{"compound": "C₃H₇PO₂", "space_group": "P1̄", "system": "at 3 GPa", "method": "DFT (LDA)", "directionally averaged hole effective mass (harmonic mean) [m_0]": 1.706}
{"compound": "AgAlO2", "space_group": "Pna21", "method": "LAK", "directionally averaged hole effective mass (harmonic mean) [m_0]": 2.434}
{"compound": "B₃In₂N₅", "space_group": "I4̄m2", "system": "at 2 GPa", "method": "LAK", "remark": "doubtful", "directionally averaged hole effective mass (harmonic mean) [m_0]": 0.572}
{"compound": "N₃PZn₂", "space_group": "Cmc2₁", "system": "+2.4% uniaxial deformation along [100]", "method": "DFT (r2SCAN)", "directionally averaged hole effective mass (harmonic mean) [m_0]": 0.855, "E_strain [meV/atom]": 5.145, "uniaxial stress σ (positive in tension) [GPa]": 6.704}
{"compound": "Ca2SnSe4", "space_group": "Cmmm", "method": "mBJ", "directionally averaged hole effective mass (harmonic mean) [m_0]": 0.541, "median optical transition energy E_med [eV]": 5.770}
{"compound": "C₈H₄N₂S₂", "space_group": "P2₁/c", "system": "at 4 GPa", "method": "SG4", "directionally averaged hole effective mass (harmonic mean) [m_0]": 1.847}
{"compound": "langasite-type Al₃Ca₃O₁₄Si₂Ta", "method": "DFT (r2SCAN)", "remark": "doubtful", "directionally averaged hole effective mass (harmonic mean) [m_0]": 3.038}
{"compound": "Cs4Ag2PBi", "space_group": "Amm2", "method": "DFT (r2SCAN)", "directionally averaged hole effective mass (harmonic mean) [m_0]": 1.284, "median optical transition energy E_med [eV]": 3.367}
{"compound": "zinc-blende BeS", "space_group": "F-43m", "system": "-0.75% biaxial strain in the (111) plane", "method": "DFT (r2SCAN)", "directionally averaged hole effective mass (harmonic mean) [m_0]": 0.473, "E_strain [meV/atom]": 1.298, "average in-plane stress (tensile positive) [GPa]": -1.828}
{"compound": "RbK4CuSb2", "space_group": "R-3m", "method": "DFT (r2SCAN)", "directionally averaged hole effective mass (harmonic mean) [m_0]": 0.934, "isotropic shear modulus μ (Hill approximation) [GPa]": 5.30, "Young's modulus E in the Hill approximation [GPa]": 14.42, "elastic stiffness c11 [GPa]": 33.61, "elastic stiffness c12 [GPa]": 12.05}
{"compound": "BiFeNbO₆Sr", "space_group": "R3", "method": "DFT (r2SCAN)", "remark": "doubtful", "directionally averaged hole effective mass (harmonic mean) [m_0]": 5.559}
{"compound": "NO2", "space_group": "P-1", "method": "rVV10", "remark": "doubtful", "directionally averaged hole effective mass (harmonic mean) [m_0]": 1.169}
{"compound": "α-quartz GeO₂", "system": "-3% strain along the [0001] axis, no transverse cell relaxation", "method": "AM05", "remark": "doubtful", "directionally averaged hole effective mass (harmonic mean) [m_0]": 4.081}
{"compound": "C₄CaO₄", "space_group": "I4₁/amd", "system": "+0.8% uniaxial deformation along [100]", "method": "LAK", "remark": "doubtful", "directionally averaged hole effective mass (harmonic mean) [m_0]": 3.164}
{"compound": "Br₅Cs₂HfI", "space_group": "I4mm", "system": "under biaxial strain of -2% in the (110) plane", "method": "DFT (PBEsol)", "directionally averaged hole effective mass (harmonic mean) [m_0]": 0.763, "E_strain [meV/atom]": 1.926, "average in-plane stress (tensile positive) [GPa]": -0.424}
{"compound": "C₁₄H₂₄Pb₂", "space_group": "C2/m", "method": "HSE06+D3", "remark": "doubtful", "directionally averaged hole effective mass (harmonic mean) [m_0]": 3.232}
{"compound": "GeO₄Zr", "space_group": "I4₁/a", "method": "GLLB-SC", "remark": "doubtful", "directionally averaged hole effective mass (harmonic mean) [m_0]": 1.647}
{"compound": "C5H4I2OS2", "space_group": "C2/c", "method": "rVV10", "directionally averaged hole effective mass (harmonic mean) [m_0]": 0.773, "isotropic shear modulus μ (Hill approximation) [GPa]": 7.79, "Young's modulus E in the Hill approximation [GPa]": 19.95, "VRH Poisson's ratio": 0.280}
{"compound": "C₆H₄ClNO", "space_group": "P2₁", "system": "(100)-plane biaxial strain: +2%, cell clamped out of plane", "method": "r2SCAN+D3(BJ)", "remark": "doubtful", "directionally averaged hole effective mass (harmonic mean) [m_0]": 3.547}
{"compound": "rhombohedral Se", "space_group": "R-3", "system": "at 1.5 GPa", "method": "r2SCAN+D3(BJ)", "remark": "doubtful", "directionally averaged hole effective mass (harmonic mean) [m_0]": 1.793, "measured": "Se (trigonal, P3121) at ambient pressure: hole mass 1.4 m_e (density-of-states)"}
{"compound": "ScGeBiTe4", "system": "sheet, +0.5% biaxial strain in its plane", "method": "GLLB-SC", "directionally averaged hole effective mass (harmonic mean) [m_0]": 0.498}
{"compound": "Li2FeAlO4", "space_group": "Pmn21", "method": "DFT (PBEsol)", "remark": "doubtful", "directionally averaged hole effective mass (harmonic mean) [m_0]": 3.353}
{"compound": "AuAlS2", "space_group": "I-42d", "method": "DFT (r2SCAN)", "directionally averaged hole effective mass (harmonic mean) [m_0]": 0.769}
{"compound": "InS₂Sc", "space_group": "P6₃/mmc", "system": "under biaxial strain of +0.5% in the (101̄0) plane", "method": "DFT (LDA)", "directionally averaged hole effective mass (harmonic mean) [m_0]": 0.287}
{"compound": "Ag₃AuCd₂O₈", "space_group": "P1̄", "system": "under biaxial strain of -2.4% in the (010) plane", "method": "DFT (PBEsol)", "remark": "doubtful", "directionally averaged hole effective mass (harmonic mean) [m_0]": 2.659}
{"compound": "A-type O₃Y₂", "space_group": "P3̄m1", "method": "mBJ", "directionally averaged hole effective mass (harmonic mean) [m_0]": 1.191}
{"compound": "Sn2Pb2GeSTe4", "space_group": "Imm2", "method": "DFT (r2SCAN)", "directionally averaged hole effective mass (harmonic mean) [m_0]": 0.095}
{"compound": "BrCN", "space_group": "I4mm", "method": "DFT (LDA)", "remark": "doubtful", "directionally averaged hole effective mass (harmonic mean) [m_0]": 1.369}
{"compound": "CsF₆I", "space_group": "R3̄m", "method": "DFT (r2SCAN)", "remark": "doubtful", "directionally averaged hole effective mass (harmonic mean) [m_0]": 5.013}
{"compound": "Rb₂SnTe₄Zn", "space_group": "I4̄2m", "system": "-1.5% strain along the [001] axis, no transverse cell relaxation", "method": "DFT (PBEsol)", "directionally averaged hole effective mass (harmonic mean) [m_0]": 0.646, "E_strain [meV/atom]": 1.292, "uniaxial stress σ (positive in tension) [GPa]": -0.745}
{"compound": "O₁₁SrTa₄", "space_group": "P6₃22", "method": "DFT (r2SCAN)", "directionally averaged hole effective mass (harmonic mean) [m_0]": 1.363}
{"compound": "Ge₅Si₂", "space_group": "R3m", "method": "DFT (r2SCAN)", "directionally averaged hole effective mass (harmonic mean) [m_0]": 0.105}